Task: estimate the PBE result for FePt2Cu in P4/mmm (remark: not the ground state).
Answer: magnetic moment 1.01 μB per atom

Q: What does HSE06@PBE give for a 2D sheet of MoTe2 (molybdenum(IV) telluride) (parallel bilayer, Te-on-Mo stacking) (remark: doubtful: the step to a band edge, which was taken from another method's bands, may not hold here)?
A: The theoretical band gap is 1.46 eV.

Task: estimate the PBEsol result for HfTiSiGe in Pmmm (1 + 1 superlattice).
Answer: density of states within about 0.4 eV of the Fermi level 0.566 states/eV per atom

Q: What does AM05 give for Fe2CoNiB4 in #6 (1:1 superlattice) (remark: doubtful: the average over energy may be far from the value at the Fermi level itself, and can even change the other way)?
A: The spin polarisation near the Fermi level is -39.23 %.

Task: estimate the PBE+D3(BJ) result for a 2D sheet of PtSe2 (platinum(IV) selenide) (parallel bilayer, Se-on-Pt stacking).
Answer: electron affinity 4.50 eV

Q: What does SevenNet-l3i5 (machine-learned potential) give for ordered PbTe0.25S0.25Se0.5 in #11 (2:2 superlattice)?
A: The volume is 30.6 Å³ per atom.

Task: estimate the PBE result for Co4Mn2TiSb in #129 (2:2 superlattice).
Answer: density of states within about 0.4 eV of the Fermi level 0.470 states/eV per atom, spin polarisation near the Fermi level 40.34 % and largest spin moment on one atom 3.415 μB

Q: What does PET-OMat-S (machine-learned potential) give for Pb2MnSe2Te in #156?
A: The shear modulus (Hill average) is 18.98 GPa, the Young's modulus (Hill average) is 49.63 GPa, the elastic constant C11 is 64.13 GPa, the elastic constant C12 is 28.49 GPa, the elastic constant C13 is 34.37 GPa and the elastic constant C33 is 63.49 GPa.

Q: What does r2SCAN give for ordered Al0.5Ga0.5P0.5As0.5 in #160 (1:1 superlattice)?
A: The mean electronic relative permittivity is 8.940 and the long-wavelength refractive index (mean over directions) is 2.990.

Q: What does HSE03 give for ordered ZnSe0.5Te0.5 in #156?
A: The theoretical band gap is 1.23 eV.
In the lab, ZnSe0.5Te0.5 (alloy, F-43m) shows a band gap of 2.3 eV.

Task: estimate the PET-OMat-S (machine-learned potential) result for ordered Nb2Al0.5Ga0.5C in #164 (2:2 superlattice).
Answer: shear modulus (Hill average) 97.34 GPa and Young's modulus (Hill average) 244.5 GPa

Task: estimate the LDA result for In2Al2SbAs2P in Pmm2 (1 + 1 superlattice) (remark: doubtful: the gap is so narrow that the bands may be inverted).
Answer: electron effective mass 0.03 electron masses

Q: What does PBE give for GaBIn2P4 in P-4m2 (1 + 1 superlattice)?
A: The density is 4.331 g/cm³, the mean distance to the nearest neighbour is 2.326 Å, the lattice constant a is 3.818 Å, the lattice constant c is 11.41 Å, the mean distance from Ga to its 4 nearest neighbours is 2.358 Å and the mean distance from B to its 4 nearest neighbours is 2.166 Å.

Task: estimate the PET-OMat-S+D3(BJ) (machine-learned potential) result for WS2 in P63/mmc.
Answer: elastic constant C44 13.30 GPa and Poisson's ratio (Hill average) 0.233

Task: estimate the PET-MAD-S 1.6 (machine-learned potential) result for Zn6SSe5 in #8.
Answer: volume 22.2 Å³ per atom

Q: What does PBE+D3(BJ) give for a 2D sheet of InSe (indium(II) selenide)?
A: The formation energy is -0.42 eV per atom.